Computed values

Compound	Symmetry	System	Theory	Remark	Result
titanium molybdenum aluminum carbide (TiMo3Al2C2)	P3m1	+2% uniaxial strain along [0001]	DFT (PBEsol)	doubtful: the k-mesh, or the interpolation on it, may be too coarse	average DOS within approximately ±0.2 eV of the Fermi level 0.404 states/eV per atom
copper oxide (CuO)	P42/mmc	+0.5% biaxial strain in the (001) plane	r2SCAN meta-GGA	-	average DOS within approximately ±0.2 eV of the Fermi level 0.541 states/eV per atom; mean carrier speed at the Fermi energy 3.037 10⁵ m/s
WMo intermetallic	Ama2	+1.6% biaxial strain in the (010) plane	TPSS	-	average DOS within approximately ±0.2 eV of the Fermi level 0.427 states/eV per atom
ZrCo2 intermetallic	Fd-3m	-	DFT (PBEsol)	-	average DOS within approximately ±0.2 eV of the Fermi level 1.226 states/eV per atom
Fe2PtNi intermetallic	Pmmm	+0.8% biaxial strain in the (010) plane	DFT (PBEsol)	-	average DOS within approximately ±0.2 eV of the Fermi level 0.644 states/eV per atom; mean carrier speed at the Fermi energy 3.921 10⁵ m/s; spin polarization P close to the Fermi level -44.82 %; largest local spin magnetic moment μ_spin 2.686 Bohr magnetons; strain energy E_s 1.529 meV/atom; average of the two in-plane principal stresses (tension taken as positive) 2.390 GPa
hafnium niobium carbide (HfNbC2)	R-3m	-	r2SCAN meta-GGA	-	average DOS within approximately ±0.2 eV of the Fermi level 0.305 states/eV per atom; mean carrier speed at the Fermi energy 6.682 10⁵ m/s
NiSi	Pmmn	-	r2SCAN meta-GGA	-	average DOS within approximately ±0.2 eV of the Fermi level 0.271 states/eV per atom; mean carrier speed at the Fermi energy 6.050 10⁵ m/s
CdSiSb2	P4/mmm	-	DFT (PBEsol)	-	average DOS within approximately ±0.2 eV of the Fermi level 0.470 states/eV per atom